DFT results

## bare tetragonal W2N(001), of the β-Mo2N type, etch step *NH + HF(g) → F (on 1 W) + *NH-H (HF splitting its H-F bond; once the site has reacted with 1 HF), lateral cell area of 1.46 nm²
RPBE//r²SCAN+rVV10 results
remark: not checked against measurements; a higher saddle may lie on the way; its electronic state is in doubt; the saddle covers only a later part of the step; the surface is metastable, as it has a lower form
intrinsic activation energy (relative to the adsorbed reactant): 0.29 eV
E$_{TS}$ relative to the separated reactants: -0.04 eV

## film of HfO$_{2}$ on SiO$_{2}$-covered Si(001), Si atom (bonded to 3 O at 1.61 to 1.62 Å and 1 Si at 2.35 Å; bonded to the added O; 0.1 Å into the Si from the Si/SiO2 interface at the channel's upper face) at interstitial O (charge 0; 1.4 Å into the amorphous SiO2 from the Si/SiO2 interface at the channel's upper face) in a stack
HSE06 ΔSCF results
remark: atoms' shifts narrowly missed their lab check; one small model of the interface; atoms move off their sites; the frozen core made Si's shifts 12% too large in test molecules
defect-induced shift in the Si 2p binding energy of the same atom: 0.43 eV

## bare monoclinic HfO2(001), Si atom (in H5Si2; bonded to 3 H and Si) of reacted Si2H6 (split into H5Si2 (on Hf and O) and H (on Hf)), coverage 0.95 per nm²
PBEsol ΔSCF on r²SCAN+rVV10 geometries results
remark: its lab check passed, but had no case like this; the surface is metastable, as it has a lower form; other products may be lower
Si 2p3/2 BE (vs. E$_{vac}$ of the adsorbate-free surface, one-point calibration to experiment): 106.04 eV

## wurtzite GaN with 12.5% Mg and 4.17% W on the cation sublattice, zero stress, one Ga$_{40}$Mg$_{6}$W$_{2}$N$_{48}$ special quasirandom structure (SQS), single-domain
DFT-r2SCAN results
remark: not checked against measurements
elastic tensor component C$_{11}$: 318 GPa
elastic tensor component C$_{12}$: 124 GPa
elastic tensor component C$_{13}$: 94 GPa
elastic tensor component C$_{33}$: 322 GPa
elastic tensor component C$_{44}$: 86 GPa

## reaction Rh(C2H4)2(Cp)* + H* → Rh(C2H4)2* + CpH* on Rh(111) precovered with 12.7 H per nm², simulation cell of 1.57 nm² in the surface plane
r²SCAN+rVV10//rev-vdW-DF2 results
remark: the same calculation in rev-vdW-DF2 missed its lab check on clean surfaces' barriers; the barrier may be too high, as the path starts above the reactants' lowest state; the energy of spin polarization is rev-vdW-DF2's; only an estimate, as no saddle converged; the slab's lower magnetic state isn't used
barrier height from the separately adsorbed reactants: 2.23 eV

## C-type yttrium sesquioxide, interstitial oxygen next to zirconium incorporated on the yttrium sublattice, charge +1, on the Y site with 6 O at 2.25 to 2.33 Å, atom: Y with 7 O at 2.24 to 2.50 Å, 2.4 Å from the defect
PBEsol ΔSCF on r²SCAN geometries results
remark: such values missed their lab check, which had only other elements
Y 3d XPS chemical shift vs. the equivalent site in the defect-free crystal: 0.54 eV
Y 3d binding energy minus its site-averaged value in the defect-free lattice: 0.52 eV

## the gas-phase insertion Mo((CH3)3CN)2Cl2 + SiH2 → Mo((CH3)3CN)2(SiH2Cl)Cl
ωB97X-D3(BJ) results
r(Mo···Cl) in the product (cleaved bond): 3.74 angstrom
MBO of the broken Mo–Cl bond in the product: 0.04
newly formed Mo–Si bond distance in the product: 2.48 angstrom
Mo-Si Mayer BO (bond formed, product): 0.93
newly formed Si–Cl bond distance in the product: 2.08 angstrom
Si-Cl Mayer BO (bond formed, product): 1.06

## the reaction N2O* → NO* + N* on Mo(110) precovered with 2.3 acac per nm², 1.75 nm² cell, acac: acetylacetonate
RPBE//rev-vdW-DF2 results
remark: the layer rearranges into a higher form than its reference, and a lower one may exist; an adsorbed state may be short-lived; it may split as it lands; the layer has a lower arrangement that the search missed; the barrier may be too high, as the path starts above the reactants' lowest state
E$_{a}$ from the adsorbed reactant: 0.67 eV

## amorphous In2O3, O atom (bonded to 4 In at 2.09 to 2.27 Å), defect-free, quenched sample 5
r²SCAN with semicore states results
remark: such values missed their lab check; a learned potential made the glass
nuclear quadrupole coupling constant C_Q of ¹⁷O: 2.98 MHz

## reaction Ni(tmeda)Cl2* → Ni(CH3N(CH2)CH2CH2N(CH3)CH3)Cl2* + H* on Ni/Si-terminated NiSi(111) precovered with 3.9 I per nm², 1.54 nm² cell, tmeda: tetramethylethylenediamine
rev-vdW-DF2 results
remark: this method missed its lab check on clean surfaces' barriers; the barrier may be too high, as the path starts above the reactants' lowest state; the barrier may be too low, as DFT didn't follow the whole path; it binds differently on the clean surface
E$_{TS}$(covered) − E$_{TS}$(clean), both relative to the gas phase: 0.86 eV

## Mg substituting for Co at the coincidence interface of Si-terminated CoSi$_{2}$(111) with Ru(0001), A = 0.86 nm² per solute, coincidence lattice of 7:13 surface meshes, azimuthal rotation 5.2°, Ru strained by 2% and 2%
RPBE results
remark: not checked against measurements; an idealized interface, with no sites tried inside the Ru
segregation energy from its most stable form, off the lattice sites beside an empty Co site, in bulk CoSi2 (negative if bound) (most stable site): -2.48 eV

## short-circuited TiN(111)/HfO$_{2}$(001)/TiN(111) capacitor with a polar Pca2_1 film and Ti-terminated electrodes, 8 cation planes thick, rock-salt TiN strained to fit the film, abrupt single-domain model, polarization counted from cubic fluorite, with 1 O removed for each outermost cation at its top interface, polarized toward the top interface
LDA on r²SCAN+rVV10 geometries results
remark: not checked against measurements; an energy is sensitive to spin; includes any change in the interface's reconstruction
relative formation energy ΔE$_{f}$ (stoichiometric interface as zero, O$_{2}$ reservoir at 0 K, uncorrected): 5.76 eV per O removed

## fourth transition state in the aqueous oxidation of the Ge-Si bond of Ge(OH)3-SiH3 (a cluster model of SiGe) by H2O2 with F⁻, 3 further explicit waters, etchant at 1 mol/L, its parts already together, multistep oxidation; at this point: Si-F breaks
ωB97M-V/SMD//B3LYP-D4 results
IAO partial charge of the central Ge: 0.85 e
intrinsic atomic orbital (IAO) charge of the departing silicon: 1.01 e

## magnesium monoxide, nitrogen incorporated on the oxygen sublattice next to nitrogen incorporated on the oxygen sublattice, charge +2, spin 1, about D2h symmetry, nucleus: Mg with 5 O at 2.03 to 2.11 Å and 1 N at 2.34 Å, 2.34 Å from the atom with the most spin, mean of 4 alike
r²SCAN on HSE06 geometries results
remark: the isotropic part lacks core polarization
isotropic HFCC of magnesium-25: -2.60 MHz
b(²⁵Mg) = (A∥ − a)/2: -0.56 MHz

## amorphous In-Ga-O with In:Ga = 1:5, O atom (bonded to 2 In and 1 Ga; 3.19 Å from the defect) at interstitial H (charge -1; as a hydroxyl; nearest metals Ga at 2.6 Å, Ga at 2.6 Å, Ga at 2.7 Å, Ga at 2.8 Å and Ga at 3.0 Å)
LAK on r²SCAN geometries results
remark: such values missed their lab check; a learned potential made the glass; metals trap two of the electrons, and in HSE06 such forms are almost never as stable as charge +1; includes a lasting rearrangement of the glass
nuclear quadrupole coupling constant C_Q of ¹⁷O: 5.20 MHz

## α-cristobalite SiO2(101) with 4.9 single silanols per nm², band of the O-H stretch of OH bonded to Si (mixed with the O-H stretch of weakly hydrogen-bonded OH bonded to Si; the lower in wavenumber of 2 such; one mode per cell) at the reacting site before the step La-O-H* + HfCl4 → La-O-HfCl3* + HCl (earlier: LaCp3 binds at O-H and loses Cp as CpH, then H2O replaces the grafted group's Cp with OH, releasing CpH (twice)), 1.6 nm² cell
r²SCAN+rVV10 results
remark: such values missed their lab check in r2SCAN+rVV10; other bonds also changed, which the equation doesn't show; rough for a hydrogen-bonded group
Morse-corrected vibrational frequency: 3572 cm^-1